Computed values

[optB86b-vdW] ordered PdGe0.5Si0.5 (No. 11): formation energy from the elements = -0.5 eV per atom
[r2SCAN meta-GGA] Mn3CuN (No. 115) (remark: doubtful: it includes the strain energy of another functional's geometry): formation energy from the elements = -0.3 eV per atom
[PET-OMat-S (machine-learned potential)] GaBP2 (No. 164) (remark: doubtful: it includes the strain energy of another functional's geometry): formation energy from the elements = 0.3 eV per atom
[SevenNet-l3i5 (machine-learned potential)] SrCaCu2S4 (No. 123): formation energy from the elements = -1.0 eV per atom
[DFT (PBE)] PtPdNi2Ge4 (No. 6): formation energy from the elements = -0.4 eV per atom
[DFT (PBEsol)] CsInP2S6 (No. 44): formation energy from the elements = -0.5 eV per atom
[DFT (PBE)] α-GaAsO4 (remark: doubtful: it includes the strain energy of another functional's geometry): formation energy from the elements = -1.4 eV per atom; vs observed: formation enthalpy = -240.6 kcal/mol (298 K)
[PBE+D3(BJ)] As2Si3O9 (No. 176): formation energy from the elements = -2.2 eV per atom
[WC] RhNiAl2 (No. 123) (remark: doubtful: it includes the strain energy of another functional's geometry): formation energy from the elements = -0.8 eV per atom
[DFT (PBE)] LiCuAg6O4 (No. 5): formation energy from the elements = -0.4 eV per atom
[r2SCAN meta-GGA] Ca2AuN (No. 225): formation energy from the elements = -0.4 eV per atom
[SCAN] LaYSc2O6 (No. 6) (remark: doubtful: it includes the strain energy of another functional's geometry): formation energy from the elements = -3.8 eV per atom
[DFT (PBEsol)] AuInGa4Se8 (No. 216): formation energy from the elements = -0.4 eV per atom
[WC] Ba2Bi2O5 (No. 14) (remark: doubtful: it includes the strain energy of another functional's geometry): formation energy from the elements = -2.0 eV per atom
[DFT (PBE)] MnAg3 (No. 25): formation energy from the elements = 0.2 eV per atom
[DFT (PBE)] AlIn2GaO6 (No. 146): formation energy from the elements = -1.9 eV per atom
[r2SCAN meta-GGA] MgZn2O3 (Cm), Cm order with 44% unlike pairs (remark: doubtful: it includes the strain energy of another functional's geometry): formation energy from the elements = -2.1 eV per atom
[DFT (PBEsol)] InGaAsSb (No. 156): formation energy from the elements = -0.2 eV per atom
[DFT (PBE)] HfO2 (No. 12): formation energy from the elements = -3.5 eV per atom; vs observed: HfO2 (phase not stated): formation enthalpy = -273.6 kcal/mol (298.15 K, combustion calorimetry)
[DFT (PBEsol)] Sr2RuNbO6 (I4/m) (remark: doubtful: it includes the strain energy of another functional's geometry): formation energy from the elements = -2.5 eV per atom
[vdW-DF-cx] MoReSe4 (No. 187) (remark: doubtful: it includes the strain energy of another functional's geometry): formation energy from the elements = -0.4 eV per atom
[DFT (PBE)] HfTaO4 (No. 14): formation energy from the elements = -3.0 eV per atom
[PBE+D3(BJ)] In5GaBi6 (No. 115) (remark: doubtful: it includes the strain energy of another functional's geometry): formation energy from the elements = 0.0 eV per atom
[DFT (PBE)] HfTa2Nb2Ge5 (No. 160): formation energy from the elements = -0.1 eV per atom